We ran r²SCAN on Au2InBi (space group R-3m) and found that its resistivity times mean free path along worst axis is 9.38 ×10⁻¹⁶ Ω m².
When Zn8In (space group I4/mmm) is calculated with r²SCAN, the resistivity times mean free path along worst axis is 6.78 ×10⁻¹⁶ Ω m².
We ran r²SCAN on Ti2Cr3Mn (space group R-3m) and found that its resistivity times mean free path along worst axis is 57.4 ×10⁻¹⁶ Ω m².
We ran r²SCAN on Sc3RhAg (space group Cmcm) and found that its resistivity times mean free path along worst axis is 28.7 ×10⁻¹⁶ Ω m² and its spin polarisation of current is -5 %.